Simulation summary

formula, case, theory, remark, result
amorphous ternary oxide containing indium and gallium in a mole ratio of 2 to 1, "Ga atom (bonded to 4 O; 3.54 Å from the defect) at interstitial H (charge -1; as a hydroxyl; nearest metals Ga at 2.4 Å, In at 2.7 Å, In at 2.8 Å, Ga at 2.8 Å and In at 3.0 Å)", HSE06 on r²SCAN geometries, "such values missed their lab check; a learned potential made the glass; it may ionize in a larger cell; metals trap two of the electrons, and in HSE06 such forms are almost never as stable as charge +1", quadrupole coupling C_Q of ⁷¹Ga 28.5 MHz
SiO2 on Si0.75Ge0.25(001) pseudomorphic to Si, O atom (bonded to 2 Si at 1.62 to 1.65 Å with an angle of 135°; 3.3 Å from the defect's centre; 1.1 Å into the amorphous SiO2 from the interface) at a Si vacancy (charge 0; 2.0 Å into the Si0.75Ge0.25 from the interface) in a stack, PBEsol ΔSCF on HSE06 geometries, atoms' shifts narrowly missed their lab check; one small model of the interface; the alloy is an ordered stand-in; atoms move off their sites, core-level O 1s binding-energy shift (relative to the mean line inside the amorphous SiO2 without the defect) -0.73 eV; initial-state part of the O 1s shift (relative to the mean line inside the amorphous SiO2 without the defect) -0.02 eV; final-state (screening) part of the O 1s shift (relative to the mean line inside the amorphous SiO2 without the defect) -0.71 eV